crystal	symmetry	theory	result
MgTaOsAl	#216	r²SCAN	mean Bader charge (Mg) 1.58 e; mean Bader charge (Ta) 0.75 e; mean Bader charge (Os) -3.82 e; mean Bader charge (Al) 1.49 e
calcium cyanate	#161	r²SCAN	mean Bader charge (Ca) 1.66 e; mean Bader charge (C) 1.86 e; mean Bader charge (O) -1.33 e; mean Bader charge (N) -1.36 e
Tl$_{5}$PSe$_{4}$Cl$_{2}$	#38	r2SCAN+rVV10	mean Bader charge (Tl) 0.61 e; mean Bader charge (P) 0.53 e; mean Bader charge (Se) -0.53 e; mean Bader charge (Cl) -0.72 e
C11H11NO4S	P-1	r2SCAN+rVV10	mean Bader charge (C) 0.18 e; mean Bader charge (H) 0.13 e; mean Bader charge (O) -1.29 e; mean Bader charge (N) -1.39 e; mean Bader charge (S) 3.19 e
Mn$_{5}$GeB$_{2}$	#140	r²SCAN	mean Bader charge (Mn) 0.53 e; mean Bader charge (Ge) -0.85 e; mean Bader charge (B) -0.89 e
MgAsSe$_{3}$	#148	r2SCAN+rVV10	mean Bader charge (Mg) 1.67 e; mean Bader charge (As) 0.52 e; mean Bader charge (Se) -0.73 e
Cs2CeAg2Se4	C2/m	r2SCAN+rVV10	mean Bader charge (Cs) 0.77 e; mean Bader charge (Ag) 0.23 e; mean Bader charge (Ce) 1.85 e; mean Bader charge (Se) -0.96 e
K$_{2}$Ac$_{2}$RhO$_{7}$	#167	r²SCAN	mean Bader charge (K) 0.85 e; mean Bader charge (Rh) 1.92 e; mean Bader charge (Ac) 2.28 e; mean Bader charge (O) -1.17 e
Mg$_{2}$Ir$_{2}$In	#71	r²SCAN	mean Bader charge (Mg) 1.60 e; mean Bader charge (Ir) -1.80 e; mean Bader charge (In) 0.38 e
Ba$_{2}$SiS$_{8}$O$_{28}$	#14	r²SCAN	mean Bader charge (Ba) 1.79 e; mean Bader charge (Si) 3.37 e; mean Bader charge (S) 4.00 e; mean Bader charge (O) -1.39 e
MnNi$_{6}$Ir$_{2}$	#2	r²SCAN	mean Bader charge (Mn) 0.82 e; mean Bader charge (Ni) 0.06 e; mean Bader charge (Ir) -0.59 e
CsLiCl2	C2/c	r2SCAN+rVV10	mean Bader charge (Cs) 0.87 e; mean Bader charge (Li) 0.89 e; mean Bader charge (Cl) -0.88 e
Ba$_{8}$RhPt$_{2}$In	#10	r²SCAN	mean Bader charge (Ba) 0.95 e; mean Bader charge (Rh) -1.95 e; mean Bader charge (Pt) -1.86 e; mean Bader charge (In) -1.96 e
EuNpO$_{3}$	#62	r2SCAN+U	mean Bader charge (Eu) 1.64 e; mean Bader charge (Np) 2.41 e; mean Bader charge (O) -1.35 e
Tl2ScInF6	R-3, rhombohedral	r²SCAN	mean Bader charge (Tl) 0.86 e; mean Bader charge (Sc) 2.23 e; mean Bader charge (In) 0.97 e; mean Bader charge (F) -0.82 e
Ca$_{3}$Au$_{2}$	#127	r²SCAN	mean Bader charge (Ca) 1.26 e; mean Bader charge (Au) -1.83 e
Ba3AuN	P21/m, monoclinic	r2SCAN+rVV10	mean Bader charge (Ba) 1.11 e; mean Bader charge (Au) -1.52 e; mean Bader charge (N) -1.81 e
Mg8RhGa2	C2/m	r²SCAN	mean Bader charge (Mg) 1.42 e; mean Bader charge (Rh) -5.03 e; mean Bader charge (Ga) -3.19 e
C$_{10}$H$_{17}$N$_{3}$O$_{4}$	#4	r2SCAN+rVV10	mean Bader charge (C) 0.57 e; mean Bader charge (H) 0.19 e; mean Bader charge (O) -1.26 e; mean Bader charge (N) -1.31 e
Ba$_{2}$Sr$_{2}$Ca	#71	r²SCAN	mean Bader charge (Ba) 0.21 e; mean Bader charge (Sr) -0.03 e; mean Bader charge (Ca) -0.37 e
Y$_{2}$Pt$_{4}$CuSb$_{3}$	#115	r²SCAN	mean Bader charge (Y) 1.82 e; mean Bader charge (Pt) -1.18 e; mean Bader charge (Cu) 0.13 e; mean Bader charge (Sb) 0.31 e
Rb$_{2}$KAs$_{2}$Cl$_{9}$	#150	r2SCAN+rVV10	mean Bader charge (Rb) 0.88 e; mean Bader charge (K) 0.90 e; mean Bader charge (As) 1.36 e; mean Bader charge (Cl) -0.60 e
MnHf$_{4}$S$_{8}$	#166	r²SCAN	mean Bader charge (Mn) 1.27 e; mean Bader charge (Hf) 2.12 e; mean Bader charge (S) -1.22 e
Hf2MoB2	P4/mbm	r²SCAN	mean Bader charge (Hf) 1.56 e; mean Bader charge (Mo) -0.32 e; mean Bader charge (B) -1.40 e